Computed values

Sc2TeSeCl2 (C2/c)
functional: HSE06+D3
volume: 27.2 Å³ per atom

Ag₃AuSb₄Te₄ (Cm)
functional: HSE06 hybrid DFT
remark: doubtful: it relaxed to a cell whose proportions differ from the given one's by over 8%
volume: 29.1 Å³ per atom

TaV2Fe3 (P4/mmm)
functional: GGA-PBEsol
volume: 12.1 Å³ per atom

Ni₅SnAs₂ (Immm)
functional: r2SCAN meta-GGA
volume: 13.4 Å³ per atom